DFT results

At the r2SCAN shifted to the HSE06 gap level, LiGe3P3 in Pmc21 shows a RI (long-wavelength limit) of 3.23, an electronic dielectric constant of 10.4, a n at 589 nm of 3.79, a long-wavelength birefringence of 0.106, a birefringence at 589 nm of 0.235 and a photon energy at which the direct absorption coefficient reaches 1 μm⁻¹ of 1.97 eV.
At the r2SCAN+U level, RaMnO2 in P3_121 shows a valence-band separation Ev1 − Ev2 within the VBM spin channel of 0.00 eV.
According to r2SCAN, Ag2ZrTeO6 in R-3 has an average electron effective mass of 0.36 m_0.
According to r2SCAN, BaGe5 in Imma (remark: elastically unstable) has a C11 of 131 GPa, a C12 of 2.7 GPa, a C13 of 30.1 GPa, a C22 of 99.4 GPa, a C23 of 10.8 GPa and a C33 of 82.1 GPa.
At the r2SCAN level, Sc4C2BiS in P-6m2 shows a reflectivity (450 nm) of 41 %, a reflectivity (550 nm) of 43 %, a reflectivity (633 nm) of 43 % and a reflectivity (650 nm) of 42 %.
According to r2SCAN, Sr2MgPt3As4 in P-4m2 has an ε2^inter(3 eV) of 7.6 and an ε2^inter(5 eV) of 7.5.
According to r2SCAN, Ba2Ag6ZnGa in R-3m has an average partial charge on barium by Bader partitioning of 1.31 e, an average partial charge on silver by Bader partitioning of -0.46 e, an average partial charge on zinc by Bader partitioning of 0.04 e and an average partial charge on gallium by Bader partitioning of 0.09 e.
According to r2SCAN+rVV10, C21H14O2Se in P1 has an average electron effective mass of 11.00 m_0.
At the r2SCAN+U level, NaYPuBr6 in P-31c shows a calculated smallest direct band-gap energy Eg,dir of 0.74 eV and a calculated SOC-corrected band gap of 0.42 eV.
According to r2SCAN, RbLiInF5 in C2/c has an atomic volume of 16.4 Å^3/atom.
At the r2SCAN+rVV10 level, SeS2 (selenium disulphide) in P1 shows a valence-band hole effective mass at an angle of 28° to the reciprocal axis a* of 0.94 m_0, an effective mass of holes at 30° to the c-axis of 2.1 m_0 and an effective hole mass along a direction 20 degrees from the crystallographic b axis of 5.0 m_0.
According to r2SCAN+rVV10 shifted to the HSE06 gap, RaSrBr4 in R-3m has a photon energy at which the direct absorption coefficient reaches 1 μm⁻¹ of 5.66 eV, a calculated absorption onset relative to the band gap of 0.36 eV, a photon energy at which the direct absorption coefficient reaches 10 μm⁻¹ of 6.29 eV, a direct absorption coefficient at 589 nm of 0.00 per μm and an ideal PCE at 0.5 μm absorber thickness (direct transitions only) of 0.0 %.
According to r2SCAN, Zr3Pt2Ga4 in C2/m has an average partial charge on zirconium by Bader partitioning of 1.43 e, an average partial charge on platinum by Bader partitioning of -1.72 e and an average partial charge on gallium by Bader partitioning of -0.21 e.
At the r2SCAN level, Sc2Pd3In2 in R-3m shows a width of the hyperbolic region of 0.00 eV and a ⟨ε2^inter⟩ (800–2500 nm) of 33.
At the r2SCAN+U level, Ca3Mo2Si3O12 in Ia-3d shows a C11 of 269 GPa, a C12 of 83.9 GPa and a C44 of 58.0 GPa.
At the r2SCAN level, MgAu6Zn2 in P-3m1 (remark: elastically unstable) shows a density of 14.8 g cm⁻³.
According to r2SCAN+U, PuNbO4 in C2/c has a minimum Nb–O interatomic distance of 1.86 Å and a minimum Pu–O interatomic distance of 2.42 Å.
At the r2SCAN level, LaRhSn in Pnma shows a mean La Bader volume of 22.2 Å^3, a mean Rh Bader volume of 23.8 Å^3 and a mean Sn Bader volume of 23.7 Å^3.
At the r2SCAN+rVV10 level, Cs2LiAgSe2 in Ibam shows a conduction-band effective mass along c of 0.26 m_0, a me* along a of 0.27 m_0 and an electron effective mass along the b axis of 0.32 m_0.
According to r2SCAN, Sr2EuPtO6 in P2_1/c has an EFG Vzz (Sr) of -4.32 ×10²¹ V/m², a (Vxx − Vyy)/Vzz at the Sr site of 0.29, a Sr NQCC (absolute value) of 31.9 MHz and a highest ν_NQR(Sr) of 5.27 MHz.
At the r2SCAN level, Sr2AuZn2 in Amm2 shows a width of the hyperbolic region of 0.00 eV and a ⟨ε2^inter⟩ (800–2500 nm) of 28.
At the r2SCAN shifted to the HSE06 gap level, PbCdOCl2 in P2_1/c shows an index of refraction at 589 nm almost perpendicular to the ab-plane of 2.06, a refractive index n along [010] at λ = 589 nm of 2.08 and a refractive index for 589 nm light polarised at an angle of 7° to the a-axis of 2.09.
According to r2SCAN+rVV10, the Mössbauer hyperfine parameters of 119Sn in Bi2Sn3Te2S4 in R-3m has an average isomer shift relative to CaSnO3 or SnO2 of 3.83 mm/s.
At the r2SCAN+rVV10 level, C5H5NS in P2_1/c shows an effective hole mass 18° away from the [10−1] direction of 2.2 m_0, a hole effective mass along [010] of 4.3 m_0 and an effective hole mass 10° away from the [101] direction of 12 m_0.